First-principles data

CoCu [P-6m2]; WC; net magnetic moment: 0.79 μB per atom
HfZr4S10 [R-3m]; MACE-MPA-0 (machine-learned potential); elastic constant C44: 28.63 GPa; Poisson's ratio (Hill average): 0.221; longitudinal speed of sound in a polycrystal: 5.629 km/s; transverse speed of sound in a polycrystal: 3.370 km/s; elastic Debye temperature: 419.9 K
Bi2AlFeO6 [Amm2]; revTPSS; largest spin moment on one atom: 3.933 μB
HfS (hafnium monosulfide) [P63mc]; PET-MAD-S 1.6 (machine-learned potential); formation energy: -1.13 eV per atom
La3Ti2N3O4 [I-4m2]; MACE-MPA-0 (machine-learned potential); volume: 13.5 Å³ per atom
LiHS (lithium hydrosulfide) [Ama2], +6.75% [001]/[010] shear strain; PBE+D3; energy relative to the unstrained cell: 5.787 meV/atom; shear stress: 1.800 GPa
Li2CdZnP2 [R3m], under biaxial strain of +2% in the (0001) plane; PBEsol; volume: 17.3 Å³ per atom
sphalerite (zinc sulfide), under biaxial strain of +0.75% in the (110) plane; PBEsol; density: 4.167 g/cm³; mean distance to the nearest neighbour: 2.325 Å; shortest distance from S to its first shell of neighbours: 2.325 Å; longest distance from S to its first shell of neighbours: 2.331 Å; strain normal to the (110) plane: -0.557 % [observed: unstrained ZnS (cubic, F-43m): density 4.08 g/cm³]
MoNi3 [Pmmn], +2.25% [010]/[001] shear strain; EAM (force field) (remark: doubtful: it relaxed to a cell whose proportions differ from the given one's by over 8%); energy relative to the unstrained cell: -3.249 meV/atom; shear stress: -2.682 GPa
MgHg3Ge2Se8 [C2], +1.6% biaxial strain in the (001) plane; PBEsol+D3(BJ); mean electron effective mass: 0.06 electron masses
In2AlGaO6 [Cm], under biaxial strain of -4.5% in the (100) plane, other dimensions fixed; HSE06@PBE; calculated smallest direct gap: 4.309 eV
ordered W0.5Mo0.5N [P63/mmc]; PBEsol; density of states within about 0.2 eV of the Fermi level: 0.353 states/eV per atom
Co4GeSi3 [R3], +1% uniaxial strain along [11-20]; r2SCAN; volume: 10.9 Å³ per atom
Ir4SiPd [P-6m2]; WC; density of states within about 0.2 eV of the Fermi level: 0.856 states/eV per atom
TaTe2 [R-3m], +1.5% uniaxial strain along [11-20]; LDA; lowest optical phonon at the zone centre (negative if imaginary): 111.7 cm⁻¹
YZnGaO4 [R3m], under biaxial strain of +1.6% in the (10-10) plane; PBEsol; volume: 12.4 Å³ per atom
ScCu2InO4 [P-3m1]; PBEsol; lattice constant a: 3.253 Å; lattice constant c: 11.41 Å; density: 5.573 g/cm³; mean distance to the nearest neighbour: 1.895 Å; shortest distance from Sc to its first shell of neighbours: 2.122 Å; longest distance from Sc to its first shell of neighbours: 2.122 Å
ordered Ta0.25Nb0.75Bi [Pmm2]; PET-OMAD-S (machine-learned potential); volume: 22.4 Å³ per atom
YInGaN3 [C2/m], at 6 GPa; PBEsol; longest distance from N to its first shell of neighbours: 2.475 Å; change in volume: -3.179 %
NaFeSn2O6 [C2/c], under biaxial strain of +0.8% in the (001) plane; PBEsol (remark: not the ground state; doubtful); hole mass (harmonic mean over directions): 5.026 m_e
InGaAl5As7 [Cm]; PBE0@PBE; calculated smallest direct gap: 2.396 eV
Mo3WS5Se3 [P3m1], under biaxial strain of -1.6% in the (0001) plane; HSE06@PBE; calculated band gap: 1.09 eV
α-quartz silica [P3221], under biaxial strain of -1% in the (0001) plane; r2SCAN; strain normal to the (0001) plane: 0.260 %
AlBN2 [P-62m]; HSE06@PBE; calculated smallest direct gap: 3.931 eV
HfNbS4, isolated sheet; PBE; density of states within about 0.2 eV of the Fermi level: 0.360 states/eV per atom
LaYAl2O6 [R32], under biaxial strain of +2% in the (0001) plane; HSE06@PBE; calculated band gap: 6.71 eV
NbMoN2 [P-3m1]; PET-OMAD-S (machine-learned potential); bulk modulus: 330 GPa
hexagonal lanthanum oxide; AM05; shear modulus (Hill average): 49.64 GPa; Young's modulus (Hill average): 130.9 GPa; elastic constant C11: 217.0 GPa; elastic constant C12: 119.2 GPa; elastic constant C13: 82.68 GPa
La2Sc2PbSi [I4mm]; PBEsol; density of states within about 0.2 eV of the Fermi level: 1.400 states/eV per atom
Ni5FeSn2 [Amm2], at 15 GPa; rVV10; density of states within about 0.2 eV of the Fermi level: 0.728 states/eV per atom; spin polarisation near the Fermi level: -37.76 %; largest spin moment on one atom: 2.073 μB
SiGe [R3]; Tersoff (force field); volume: 21.3 Å³ per atom
ordered Mg0.5Hg0.5Cl2 [P-4m2], at 1 GPa; LDA; volume: 22.1 Å³ per atom